With RPBE//rev-vdW-DF2, we obtain for dissociation of adsorbed AlH(CH3)F into AlH(CH3)* and F* on Al-terminated Al3Ta(110) (remark: this method puts whole depositions too far uphill) a ΔE_rxn (species adsorbed separately) of 0.60 eV.
With LAK on r²SCAN geometries, we obtain for an O atom (bonded to 2 In and 1 Ga; 3.17 Å from the defect) at interstitial H (charge +1; as a hydroxyl; nearest metals Zn at 2.5 Å, Ga at 2.5 Å, In at 2.6 Å, In at 3.4 Å and In at 3.4 Å) in glassy InGaZnO4 (remark: such values missed their lab check; a learned potential made the glass) a nuclear quadrupole coupling constant C_Q of ¹⁷O of 5.30 MHz.
With PBEsol on r²SCAN+rVV10 geometries, we obtain for a ferroelectric Pca2_1 Hf0.5Zr0.5O2(111) film sandwiched between Ru(0001) electrodes under short-circuit conditions (6 cation planes thick, ordered alloy, hcp Ru strained to fit the film, abrupt single-domain model, polarization counted from cubic fluorite, with 1/2 O removed and 1/2 F added for each outermost cation at its top interface, polarized away from the top interface) (remark: not checked against measurements) a change in the top electron barrier on going from the stoichiometric to the off-stoichiometric interface of -0.21 eV.
With r²SCAN+rVV10, we obtain for molybdenum cluster (4 atoms) on SiO2 (α-cristobalite, (101) surface, 4.9 Si-CH3 per nm²) (unreacted with the surface) (remark: this method missed its lab check) an energy of the heaped or upright form less the flat-lying form of -0.67 eV.
With HSE06 ΔSCF on r²SCAN+rVV10 geometries, we obtain for an F atom (bonded to 2 Hf of the surface) of reacted F2 (split into 2 × F (on Hf)) on amorphous HfO2 surface at a coverage of 6.7 OH per nm² (at a coverage of 0.84/nm²) (remark: its lab check passed, but had no case like this; one small patch, and a learned potential made the glass; other products may be lower) a F 1s binding energy (referenced to the vacuum level of the adsorbate-free surface, calibrated to one measured line) of 689.33 eV.
With r²SCAN+rVV10, we obtain for the band of the rock of SiH3 bonded to O (mixed with the bend of OH bonded to two Al; the higher in wavenumber of 2 such; one mode per cell) at the reacting site after the step O-H* + SiH3(NSi2H6) → O-SiH3* + disilazane on hydroxylated α-Al2O3(0001) slab bearing 15.3 bridging OH per square nanometer of surface (cell area 1.4 nm²) (remark: not checked against measurements; the product may have lower forms) a surface-normal component of the infrared intensity per cell of 0.0 km/mol.
With r²SCAN-D4//PBE0-D3(BJ), we obtain for the gas-phase reaction MoF3 → MoF2 + F an enthalpy of reaction at 298 K of 530.9 kJ/mol.
Calculations on the N–vacancy pair (N_Ge–V_Ge) in germanium (total spin moment of 1 μB in the 0 charge state and 0 μB in the -1 charge state) with HSE06 (remark: the spin is unsure; depends on the cell's size; such values missed their lab check) yield a Franck–Condon energy EFC in final charge state 0, from the ground-state geometry of initial charge state -1 of 0.11 eV, a SHR in charge state 0, from the geometry of charge state -1 of 9.6, an effective phonon energy ħΩ in charge state 0, along the 0/-1 configuration coordinate of 11 meV, a Franck–Condon energy EFC in final charge state -1, from the ground-state geometry of initial charge state 0 of 0.16 eV, a SHR in charge state -1, from the geometry of charge state 0 of 13 and an effective phonon energy ħΩ in charge state -1, along the 0/-1 configuration coordinate of 13 meV.
With r²SCAN, we obtain for an interstitial O2 in amorphous InGaZnO_x (In:Ga:Zn = 5:1:6) (at the edge of a void, where it stays an S = 1 O2 molecule at net charge 0, neither O attached to a metal atom) (remark: a learned potential made the glass; not checked against measurements, and a related check on crystals missed; one site in one model; in a larger cell the conduction band may take its electrons) an effective Hubbard correlation energy U of the defect of 0.80 eV.
Calculations on Pt(MeCp)Me3 adsorbed on Ru(0001), with a quarter layer of O in hcp hollows (2×2) (undissociated, 0.99 molecules/nm²) with vdW-DF2 (remark: partly dissociated, with a bond stretched by over 18%) yield a shortest C-Ru bond length between adsorbate and surface of 2.37 Å.
With transition-state theory on rev-vdW-DF2//r²SCAN+rVV10, we obtain for the reaction Hf(NEtMe)4 → C12H31HfN4* + H* (by C-H scission; Hf(NEtMe)4 = tetrakis(ethylmethylamido)hafnium) on bare Cu(100) (1.01 nm² cell, gas at 10 Pa) (remark: this method missed its lab check on sticking probabilities; assumes that the H is carried off; crowded by its periodic images; with estimated vibrations) a common logarithm of the net per-site reaction rate in s⁻¹ at 150 °C, competition from other reactions ignored of 0.5, a common logarithm of the net per-site reaction rate in s⁻¹ at 250 °C, competition from other reactions ignored of -0.8, a common logarithm of the net per-site reaction rate in s⁻¹ at 350 °C, competition from other reactions ignored of -1.7 and a common logarithm of the net per-site reaction rate in s⁻¹ at 450 °C, competition from other reactions ignored of -2.3.
With rev-vdW-DF2, we obtain for the CH3OH* + F* → CH3O* + HF* step on the (110) surface of W a length of the breaking O-H bond in the transition state of 2.31 Å, a H-F separation at the saddle point for the nascent bond of 0.95 Å, a ν‡ (magnitude of the imaginary frequency, fixed slab) of 352 cm⁻¹, a Q_ads^TS (Bader, net) of -0.69 e and a zero-point vibrational energy correction to the forward reaction barrier of -0.08 eV.